DFT results

## Ga3Al3N2P4 [Cm], +0.8% biaxial strain in the (010) plane
DFT (LDA) results
maximum distance from P to its first-shell neighbors: 2.446 Å
strain perpendicular to the (010) plane: -0.542 %